## AlCl adsorbed on Al-terminated NiAl(100)
rev-vdW-DF2 results
shortest bond between an Al atom of the adsorbate and an Al atom of the surface: 2.67 angstrom
aluminum–chlorine bond length in the adsorbate: 2.13 angstrom